DFT results

Ge₃SiO₈ [C2], neutral Oᵢ center, 24-atom host supercell, chemical potentials taken from the elemental phases
functional: r2SCAN
formation energy: 1.98 eV

Hf₂N₂S [P6₃/mmc]
functional: PBE
lattice constant a: 3.591 Å
lattice constant c: 12.79 Å

t-hafnium oxide, F_O center, site fraction 1/16
functional: r2SCAN
calculated widest gap near the Fermi level: 5.093 eV
calculated gap between filled and empty levels: 0.000 eV
lab value: undoped HfO2 (phase not stated): band gap = 5.5 eV (bulk)

Co₃Mn₃S₂O₄ [C2/m]
functional: PBE
magnetic moment: 0.98 μB/atom

Ge₂As₂Te₅ [P3̄m1], Bi_Te center (next to 6 Ge), site fraction 1/20
functional: rev-vdW-DF2
substitution energy: 0.91 eV

TaMoSe4 [Cm]
functional: PBE+D3(BJ)
density of states within about 0.2 eV of the Fermi level: 0.530 states/eV per atom

WTaO₄ [Pmmm]
functional: PBEsol
density of states within about 0.4 eV of the Fermi level: 0.415 states/eV per atom

aktashite (Hg₃Cu₆As₄S₁₂), neutral V_As center (site 2 of 2), 25-atom host supercell
functional: PBEsol
mean outward shift of the defect site's first shell of neighbours: -0.095 Å
largest shift of a host atom: 0.237 Å

MoVS4 [P-6m2], neutral V interstitial, 24-atom cell
functional: PBE+D3(BJ)
density of states within about 0.4 eV of the Fermi level: 0.383 states/eV per atom
spin polarisation near the Fermi level: 36.88 %
net spin moment of the cell: 1.37 μB
largest spin moment on one atom: 1.218 μB

Ga₆As₅Sb [R3]
functional: PET-OMAD-S (machine-learned potential)
bulk modulus: 60 GPa

NbAl₅C₆ [C2/m]
functional: PBE
density: 4.134 g/cm³
mean distance to the nearest neighbour: 2.139 Å
lattice constant a: 5.281 Å
lattice constant b: 9.164 Å
lattice constant c: 5.275 Å
β of the conventional cell: 109.3 °

AlGa₄P₅ [I4̄m2]
functional: RPBE
calculated smallest direct gap: 1.721 eV